{"formula": "CH3CH2CH2CH* → CH3CH2CH2C* + H* step on the Al-terminated γ-TiAl(110) slab", "xc": "harmonic transition-state theory on r2SCAN+rVV10//rev-vdW-DF2", "remark": "the same calculation in rev-vdW-DF2 missed its lab check on barriers; the slab's lower magnetic state isn't used", "log10 of the forward rate constant in s⁻¹ at 200 °C": 9.9, "log10 of the forward rate constant in s⁻¹ at 300 °C": 10.5, "log10 of the forward rate constant in s⁻¹ at 400 °C": 11.0, "common logarithm of the rate constant of the back reaction in s⁻¹ per site, at 300 °C and unit coverages": 5.5}
{"formula": "reaction Al(N(CH3)2)(CH3)2* → Al(CH3)2* + N(CH3)2* on Mo(321)", "xc": "harmonic transition-state theory on rev-vdW-DF2", "remark": "this method missed its lab check on barriers", "log10 of the forward rate constant in s⁻¹ at 200 °C": 12.1, "log10 of the forward rate constant in s⁻¹ at 300 °C": 12.3, "log10 of the forward rate constant in s⁻¹ at 400 °C": 12.4, "common logarithm of the rate constant of the back reaction in s⁻¹ per site, at 300 °C and unit coverages": 5.0, "log10 of the reactive sticking coefficient at 300 °C": 0.0}
{"formula": "the reaction RuCp2* → Ru(cyclo[CCHCHCHCH])(Cp)* + H* on Ru(0001) precovered with 1.9 (Cp) per nm²", "case": "1.59 nm² cell", "xc": "harmonic transition-state theory on rev-vdW-DF2", "remark": "this method missed its lab check on clean surfaces' barriers; may be too fast, as any rise to the separated fragments isn't counted", "log10 of the forward rate constant in s⁻¹ at 200 °C": 13.0, "log10 of the forward rate constant in s⁻¹ at 300 °C": 13.1, "log10 of the forward rate constant in s⁻¹ at 400 °C": 13.1}
{"formula": "WO2Cl2* + SiH3* -> WO2Cl* + SiH3Cl* on Si-terminated tetragonal WSi2 (112)", "xc": "harmonic transition-state theory on optB88-vdW//rev-vdW-DF2", "remark": "the same calculation in rev-vdW-DF2 missed its lab check on barriers", "log10 of the forward rate coefficient in s⁻¹ per surface site at 200 °C, for unit coverages of the reactants": -0.3, "log10 of the forward rate coefficient in s⁻¹ per surface site at 300 °C, for unit coverages of the reactants": 1.8, "log10 of the forward rate coefficient in s⁻¹ per surface site at 400 °C, for unit coverages of the reactants": 3.4, "common logarithm of the rate constant of the back reaction in s⁻¹ per site, at 300 °C and unit coverages": 5.5}
{"formula": "SiBr3N(CH3)2* → N(CH3)2* + SiBr3* on hex. MoSi2(10-11) (Si-term.)", "xc": "harmonic transition-state theory on RPBE//rev-vdW-DF2", "remark": "a lower path, on which other bonds change too, may exist; the reactant is unbound in this method, so this means little", "log10 of the forward rate constant in s⁻¹ at 200 °C": -4.5, "log10 of the forward rate constant in s⁻¹ at 300 °C": -1.4, "log10 of the forward rate constant in s⁻¹ at 400 °C": 0.7}
{"formula": "Al(CH3CH(CH3)O)I2(ad) dissociation to Al(CH3CH(CH3)O)I(ad) + I(ad) over Al3Ti(110) (Al termination)", "xc": "harmonic transition-state theory on rev-vdW-DF2", "remark": "this method missed its lab check on barriers", "log10 of the forward rate constant in s⁻¹ at 200 °C": 11.1, "log10 of the forward rate constant in s⁻¹ at 300 °C": 11.3, "log10 of the forward rate constant in s⁻¹ at 400 °C": 11.5, "common logarithm of the rate constant of the back reaction in s⁻¹ per site, at 300 °C and unit coverages": 12.6, "log10 of the reactive sticking coefficient at 300 °C": 0.0}
{"formula": "Al–amidinate cleavage on Al/Ir-terminated IrAl(110) (Al(CH3CH(CH2)CH3)2(Me-amd)* → Al(CH3CH(CH2)CH3)2* + Me-amd*)", "case": "Me-amd: N,N'-dimethylacetamidinate", "xc": "harmonic transition-state theory on optB88-vdW//rev-vdW-DF2", "remark": "the same calculation in rev-vdW-DF2 missed its lab check on barriers; the saddle has no imaginary mode on a rigid slab", "log10 of the forward rate constant in s⁻¹ at 200 °C": 11.9, "log10 of the forward rate constant in s⁻¹ at 300 °C": 12.2, "log10 of the forward rate constant in s⁻¹ at 400 °C": 12.3, "common logarithm of the rate constant of the back reaction in s⁻¹ per site, at 300 °C and unit coverages": 10.2, "log10 of the reactive sticking coefficient at 300 °C": 0.0}
{"formula": "surface reaction CCHCHCHC(ads) → CHCHCHC(ads) + C(ads) on Si-terminated C49-TiSi2(021) (indexed with a < c < b)", "xc": "harmonic transition-state theory on rev-vdW-DF2", "remark": "this method missed its lab check on barriers", "log10 of the forward rate constant in s⁻¹ at 200 °C": 2.1, "log10 of the forward rate constant in s⁻¹ at 300 °C": 4.0, "log10 of the forward rate constant in s⁻¹ at 400 °C": 5.4, "common logarithm of the rate constant of the back reaction in s⁻¹ per site, at 300 °C and unit coverages": 1.8}